First-principles data

Task: estimate the r2SCAN result for Ga substituting for Zn in Ni3ZnC [Pm-3m] (1 in 8).
Answer: DOS within ~0.4 eV of E_F 0.652 states/eV per atom

Q: What does r2SCAN give for Ge substituting for P (Ge_{P}) (next to 3 Al and 1 Ga) in Ga5Al3N6P2 [Cm] (1 in 4)?
A: The a is 12.64 Å, the b-axis length is 3.276 Å, the unit-cell parameter c is 11.65 Å, the average of the 4 shortest interatomic distances from the doping site is 2.292 Å and the volumetric strain based on volume per atom is 0.806 %.

Task: estimate the PBEsol result for a neutral vacant Ru site (Va_{Ru}) (next to 3 Al, 3 Ni, 3 Ru and 5 Ti) in Ti2Ru2NiAl [P3m1] (36-atom cell, from the pure elements).
Answer: ΔE_f 1.56 eV

Task: estimate the r2SCAN+D3(BJ) result for a (100)-oriented CdHg4S2Se3 surface [Imm2] (8.5 Å film).
Answer: E_vac − E_VBM 5.69 eV

Task: estimate the HSE06 result for a neutral H interstitial in KTaO3 [Pm-3m] (40-atom cell, from the pure elements) (remark: doubtful: it includes the strain energy of another functional's geometry).
Answer: ΔE_f 1.54 eV

Q: What does PBEsol give for a (11-20)-oriented In3Ga2PSb4 surface [R3m] (6.6 Å film)?
A: The surface energy σ is 0.43 J/m^2.

Q: What does HSE06 give for Br substituting for Se (Br_{Se}) (site 1 of 4) in Zn3In2Se6 [R3] (1 in 18)?
A: The calculated maximum gap around the Fermi energy is 1.719 eV and the calculated energy of the lowest unoccupied state relative to the highest occupied state is 0.000 eV.

Q: What does PBEsol give for Cd2HgSeTe2 [P3m1]?
A: The VRH shear modulus G is 13.89 GPa, the Hill-averaged Young's modulus is 37.71 GPa, the second-order elastic constant C11 is 66.63 GPa, the second-order elastic constant C12 is 34.71 GPa and the second-order elastic constant C13 is 30.48 GPa.

Task: estimate the optB88-vdW result for the (010) surface of Ti3Se4 [C2/m] (5.2 Å film) (remark: doubtful: it includes the strain energy of another functional's geometry).
Answer: surface energy σ 0.81 J/m^2

Task: estimate the r2SCAN result for Ag2In2Te3Se [C2].
Answer: transverse elastic wave velocity in the polycrystal 1.564 km s⁻¹ and Debye temperature from elastic wave velocities 164.2 K

Q: What does rVV10 give for a two-dimensional crystal of BiTe2 [C2/m] (1 layer)?
A: The hole conductivity effective mass (directional harmonic mean) is 0.181 m_0.

Q: What does r2SCAN+rVV10 give for Ca substituting for Mg (Ca_{Mg}) (next to 1 Bi, 1 In and 10 Mg) in Mg14InBi [P-6m2] (1 in 42)?
A: The ΔE_sub is -0.29 eV.

Q: What does HSE06 give for a (11-20)-oriented MgScAu2Si2 surface [P-6m2] (8.4 Å film)?
A: The DOS within ~0.2 eV of E_F is 0.311 states/eV per atom.

Task: estimate the PBEsol result for the (110) surface of Rh8Ni [I4/mmm] (11.3 Å film).
Answer: calculated electronic band gap 0.00 eV

Task: estimate the r2SCAN+SOC result for a (11-20)-oriented BaRhCu2 surface [R3m] (4.3 Å film).
Answer: work function 3.37 eV

Q: What does PBEsol give for the (110) surface of WCo3Al2 [P4/mmm] (5.8 Å film)?
A: The DOS within ~0.2 eV of E_F is 0.907 states/eV per atom.

Task: estimate the HSE06+D3(BJ) result for Se18S8I [P1] (close pair).
Answer: calculated maximum gap around the Fermi energy 1.901 eV and calculated energy of the lowest unoccupied state relative to the highest occupied state 1.901 eV

Q: What does HSE06 give for a (100)-oriented Cs2ReFBr5 surface [I4mm] (7.5 Å film) (remark: not the ground state)?
A: The E_vac − E_VBM is 6.59 eV.

Q: What does PBEsol give for a slab model of the (10-10) surface of Mg3Ir2PdIn3 (about 13 Å thick (on the ordered crystal's own axes), with Ga for the outermost In)?
A: The DOS within ~0.2 eV of E_F is 0.393 states/eV per atom.

Task: estimate the r2SCAN result for Mn substituting for Mg (Mn_{Mg}) in MgScZr2C [P4/mmm] (1 in 8).
Answer: ΔE_sub 0.26 eV

Task: estimate the r2SCAN result for N substituting for O (N_{O}) (site 2 of 2) in trirutile iron(III) tellurate (4.17% N).
Answer: DOS within ~0.4 eV of E_F 0.097 states/eV per atom, spin polarization P close to the Fermi level 14.74 %, total magnetic moment per cell 39 μB and max. atomic spin moment m_s 4.169 μB

Q: What does optB88-vdW give for a (100)-oriented SrMgPd surface [Pnma] (11.3 Å film) (remark: doubtful: it includes the strain energy of another functional's geometry)?
A: The surface energy σ is 0.97 J/m^2.

Task: estimate the N12 result for Ru substituting for Ta (Ru_{Ta}) in ditantalum silicide (Ta2Si) [I4/mcm] (1 in 16).
Answer: DOS within ~0.4 eV of E_F 0.606 states/eV per atom

Q: What does HISS give for the (11-20) surface of Zr2GaC [R3m] (9.9 Å film) (remark: doubtful: it includes the strain energy of another functional's geometry)?
A: The surface energy σ is 2.10 J/m^2.